Simulation summary

Task: estimate the HSE06 (relaxed in HSE06) result for interstitial O in amorphous In-Ga-Zn oxide (In:Ga:Zn = 2:1:2) (at a site where it rests at charge 0 as a peroxide ion, with O bonded to Ga at 1.88 Å, In at 2.24 Å, and O bonded to In at 2.19 Å, In at 2.24 Å) (remark: a learned potential made the glass; not checked against measurements, and a related check on crystals missed; one site in one model; includes a lasting rearrangement of the glass; a lower form of another sort isn't counted).
Answer: (0/-1) level's depth below the conduction band minimum 0.36 eV, (-1/-2) level's depth below the conduction band minimum 1.34 eV, (0/-1) level relative to the valence band maximum 1.94 eV and (-1/-2) level relative to the valence band maximum 0.96 eV

Q: What does HSE06 give for interstitial H in amorphous In-Sn-Zn oxide (In:Sn:Zn = 3:1:2) (mean over samples) (remark: a learned potential made the glass; not checked against measurements; the RPA puts such levels lower in energy)?
A: The (+1/-1) transition level below the conduction band minimum (most stable site for each charge state, hydride only for charge -1) is -1.22 eV.

Q: What does HSE06 (relaxed in HSE06) give for Cl-doped amorphous Ga-Zn-O (one Cl_O, Ga:Zn = 5:1) (3-fold O site, pre-defect bonds to Ga of 1.86/1.86/1.95 Å) (remark: a learned potential made the glass; not checked against measurements; one site in one model; one of its charges may have a lower form; the ion has left its site, so it's more like an interstitial near a neutral vacancy; includes a lasting rearrangement of the glass)?
A: The (+1/-1) level's depth below the conduction band minimum is 0.10 eV.

Q: What does r2SCAN give for interstitial O in amorphous In-Zn oxide (In:Zn = 1:3) (at a site where it rests at charge 0 as a peroxide ion, with O bonded to Zn at 2.01 Å, Zn at 2.09 Å, In at 2.21 Å, and O bonded to Zn at 1.97 Å, In at 2.15 Å) (remark: a learned potential made the glass; not checked against measurements, and a related check on crystals missed; a single hole may be bound too weakly; one site in one model)?
A: The (0/-1) level's depth below the conduction band minimum is 0.15 eV, the (-1/-2) level's depth below the conduction band minimum is 0.57 eV, the (0/-1) level relative to the valence band maximum is 0.87 eV and the (-1/-2) level relative to the valence band maximum is 0.44 eV.

Q: What does HSE06 give for oxygen vacancy (V_O) in amorphous indium tin oxide with In:Sn = 5:1 (mean of 3 O sites, each with 3 In + 1 Sn nearest neighbours) (remark: a learned potential made the glass; not checked against measurements; the RPA puts such levels lower in energy; some of its traps are shallow in r2SCAN, and may ionise in a larger cell; leaves out sites that trap nothing; at some sites another trap is over 1 eV lower)?
A: The depth of the ε(+2/0) transition level below the CBM, after any downhill hop at each charge is -1.28 eV.

Q: What does HSE06 give for N on O's site in amorphous In-Ga-Zn oxide (In:Ga:Zn = 2:1:3) (at an O site originally bonded to Ga at 1.86 Å, Zn at 1.95 Å, Ga at 1.95 Å) (remark: a learned potential made the glass; not checked against measurements, and a related check on crystals missed; the RPA puts such levels lower in energy; one site in one model)?
A: The (+1/-1) level's depth below the conduction band minimum is 0.49 eV.

Q: What does HSE06 give for N-doped amorphous Ga-Zn-O (one N_O, Ga:Zn = 2:1) (O site, first coordination shell in the undefected structure: 2 Ga (1.80, 1.84 Å) + 1 Zn (2.13 Å)) (remark: a learned potential made the glass; not checked against measurements, and a related check on crystals missed; the RPA puts such levels lower in energy; one site in one model)?
A: The (+1/-1) level's depth below the conduction band minimum is 1.36 eV.

Q: What does DD-RSH-CAM give for the point defect H$_{i}$ in ferroelectric NbLiO$_3$ (space group R3c) (remark: a lower state may be missing; the carriers may be the host's own; a charge may not be stable; not checked against measurements)?
A: The (0/-1) level's depth below the conduction band minimum is 0.44 eV.